DFT results

1. clean Mo(110), bis(ethylcyclopentadienyl)ruthenium adsorbed on a full inhibitor layer of pyridine (bound by pyridine → C5H4N* + ½ H2; 4.6 per nm²), less one molecule per cell,, slab cell with a surface area of 1.54 nm²: rev-vdW-DF2//r²SCAN+rVV10 (remark: not checked against measurements) energy of molecular adsorption, with negative values meaning bound -0.80 eV
2. bare Ru(0001), RuO4 adsorbed on a full inhibitor layer of butanethiol (bound by BuSH → C4H9S* + ½ H2; 5.7 per nm²), 1.57 nm² cell: rev-vdW-DF2//r²SCAN+rVV10 (remark: not checked against measurements; it binds more strongly between the inhibitors; the adsorbed precursor is ionized, so this holds only at about one per cell) energy of molecular adsorption, with negative values meaning bound -0.99 eV